tetragonal ZrCuSn2 (No. 129) by r²SCAN -> rms displacement along one axis at 0 K (Zr) 0.038 Å, rms displacement along one axis at 0 K (Cu) 0.051 Å, rms displacement along one axis at 0 K (Sn) 0.038 Å
orthorhombic La2MgS4 (No. 62) by r²SCAN+rVV10 -> rms displacement along one axis at 0 K (La) 0.040 Å, rms displacement along one axis at 0 K (Mg) 0.061 Å, rms displacement along one axis at 0 K (S) 0.056 Å
monoclinic CrO2F2 (No. 14) by r²SCAN+rVV10 -> rms displacement along one axis at 0 K (Cr) 0.047 Å, rms displacement along one axis at 0 K (O) 0.072 Å, rms displacement along one axis at 0 K (F) 0.065 Å
orthorhombic Mo2C (No. 58) by r²SCAN -> rms displacement along one axis at 0 K (Mo) 0.032 Å, rms displacement along one axis at 0 K (C) 0.051 Å
hexagonal CrV4S8 (No. 194) by r²SCAN -> rms displacement along one axis at 0 K (Cr) 0.041 Å, rms displacement along one axis at 0 K (V) 0.039 Å, rms displacement along one axis at 0 K (S) 0.046 Å
CaAl2Si2O8 (P-3c1) by r²SCAN -> rms displacement along one axis at 0 K (Ca) 0.049 Å, rms displacement along one axis at 0 K (Al) 0.044 Å, rms displacement along one axis at 0 K (Si) 0.041 Å, rms displacement along one axis at 0 K (O) 0.057 Å
monoclinic LaBiO4 (No. 14) by r²SCAN -> rms displacement along one axis at 0 K (La) 0.033 Å, rms displacement along one axis at 0 K (Bi) 0.027 Å, rms displacement along one axis at 0 K (O) 0.060 Å
triclinic MgCrV(PO4)2F2 (No. 2) by r²SCAN+U -> rms displacement along one axis at 0 K (Mg) 0.052 Å, rms displacement along one axis at 0 K (Cr) 0.037 Å, rms displacement along one axis at 0 K (V) 0.038 Å, rms displacement along one axis at 0 K (P) 0.039 Å, rms displacement along one axis at 0 K (O) 0.058 Å, rms displacement along one axis at 0 K (F) 0.057 Å